- SnMg$_4$SiO$_8$ (C2/m, no. 12), neutral Si$_{\mathrm{Mg}}$ (4-fold site), 28 atoms per supercell, pure elements as reference: SCAN+rVV10 (remark: doubtful: it includes the strain energy of another functional's geometry) defect formation energy 4.60 eV
- Al$_2$CuTi$_3$ (P2/m, no. 10), neutral Al$_{\mathrm{Cu}}$, 24 atoms per supercell, pure elements as reference: PET-MAD-S 1.6 (machine-learned potential) defect formation energy -0.83 eV
- Ag$_2$Pd$_7$Ca$_3$ (C2/m, no. 12), neutral V$_{\mathrm{Pd}}$ (7-fold site), 36 atoms per supercell, pure elements as reference: PBEsol (remark: doubtful: it relaxed to a cell whose proportions differ from the given one's by over 8%) defect formation energy 1.53 eV
- Ga$_4$CuPd$_3$Y$_2$ (P-4m2, no. 115), neutral V$_{\mathrm{Ga}}$ (site 1 of 3), 30 atoms per supercell, pure elements as reference: PBEsol defect formation energy 1.45 eV